Simulation summary

The (11-20) face of hexagonal PdS (P6_3/mmc) (film thickness 5.4 Å) was studied in PBEsol, where its surface energy σ equals 0.62 J m-2. The (100) face of orthorhombic BaZnInGa2 (Imm2) (film thickness 11.3 Å) was studied in mBEEF (remark: doubtful: it includes the strain energy of another functional's geometry), where its surface energy σ equals 0.68 J m-2. Within PBEsol, the (100) surface of RuSn2 (I4/mcm) (9.5 Å film) is found to have a surface energy σ of 1.31 J m-2. Within PBEsol, tetragonal KIn2ClBr2 (I4/mmm) is found to have a C13 of 7.91 GPa, a C33 of 44.83 GPa, a C44 of 2.87 GPa, a VRH Poisson's ratio of 0.347, a longitudinal sound speed in the polycrystalline material of 2.774 km s⁻¹ and a transverse elastic wave velocity in the polycrystal of 1.344 km s⁻¹. Within optB88-vdW, the (100) surface of InGa3 (I4/mmm) (8.1 Å film) (remark: doubtful) is found to have a DOS near EF (about ±0.2 eV) of 0.371 states/eV per atom. Within MS1, tetragonal SrPdP (I4_1md) is found to have a DOS near EF (about ±0.2 eV) of 0.423 states/eV per atom. Within PBEsol, monoclinic Ba2ScP2 (C2/c) is found to have a DOS near EF (about ±0.4 eV) of 0.586 states/eV per atom. monoclinic CoPtCu3 (Cm) was studied in PET-OMat-S (machine-learned potential), where its V/N equals 12.7 Å³/atom. A neutral Te vacancy in orthorhombic Pb2CdSe2Te (Immm) (30-atom supercell, elemental reference states) was studied in r²SCAN, where its E_f equals 2.23 eV. monoclinic PdPt5B4 (C2) was studied in PBEsol, where its longitudinal sound speed in the polycrystalline material equals 4.856 km s⁻¹, its transverse elastic wave velocity in the polycrystal equals 2.318 km s⁻¹ and its Debye temperature from elastic constants equals 338.6 K. Within r²SCAN+SOC, the (100) surface of LaAu2GaSn (P4/nmm) (9.1 Å film) is found to have a DOS near EF (about ±0.2 eV) of 0.558 states/eV per atom. orthorhombic MoCr (Cmmm) was studied in HSE06, where its DOS near EF (about ±0.2 eV) equals 0.451 states/eV per atom and its Fermi velocity averaged over the Fermi surface equals 8.333 10⁵ m/s. Within HSE06, a neutral Si vacancy in tetragonal FeAlSi (I4mm) (27-atom supercell, elemental reference states) (remark: doubtful: it includes the strain energy of another functional's geometry) is found to have an E_f of 1.60 eV. tetragonal Sc3Pd2Cu (P4/mmm) was studied in HSE06 (remark: doubtful: it includes the strain energy of another functional's geometry), where its ΔEf equals -0.80 eV/atom. An Au dopant on an In site in wolframite InTaO4 (1 in every 4 substituted) was studied in HSEsol, where its computed largest energy gap near the Fermi level equals 1.929 eV and its computed energy gap between occupied and unoccupied states equals 1.349 eV. The (11-20) face of hexagonal CaYPt4In2 (P-6m2) (film thickness 11.3 Å) was studied in r²SCAN, where its surface energy σ equals 1.17 J m-2. Within MS-PBEl, orthorhombic Ti3B4 (Immm) is found to have a DOS near EF (about ±0.2 eV) of 0.316 states/eV per atom. A Cu dopant on a Ni site (site 1 of 4) in trigonal ScMn3Ni8 (P3m1) (1 in every 24 substituted) was studied in PBEsol, where its substitution energy E_sub equals 0.31 eV. Within r²SCAN-L, Ni3Sb (Pm-3n) is found to have a DOS near EF (about ±0.4 eV) of 1.165 states/eV per atom. Within HSE06, a film with its surfaces parallel to the (100) planes of V5GaAl2 (thickness ≈ 9 Å, indexed as {110} in the underlying tetragonal cell, Mg substituted for the outermost Al) is found to have a DOS near EF (about ±0.2 eV) of 0.547 states/eV per atom. The (10-11) face of rhombohedral Y4Ir2Pd (R-3m) (film thickness 8.2 Å) was studied in rVV10 (remark: doubtful: it includes the strain energy of another functional's geometry), where its surface energy σ equals 1.46 J m-2. Within PET-OMAD-S (machine-learned potential), the (110) surface of Nb3IrPt2 (P4/mmm) (4.0 Å film) is found to have a surface energy σ of 2.59 J m-2. orthorhombic SeO2 (Pmc2_1) was studied in mTASK, where its median photon energy of the optical transitions equals 8.726 eV. The (010) surface of CrPtNi3 (C2/m) (7.2 Å film) was studied in BEEF-vdW, where its DOS near EF (about ±0.2 eV) equals 1.617 states/eV per atom.